r2SCAN+rVV10 gives CuSn2ZnO4 (#99) (at 4 gigapascals) a lattice constant a of 3.767 Å, a lattice constant c of 7.410 Å, a density of 6.798 g/cm³, a mean distance to the nearest neighbour of 2.019 Å, a shortest distance from O to its first shell of neighbours of 1.916 Å and a longest distance from O to its first shell of neighbours of 2.164 Å.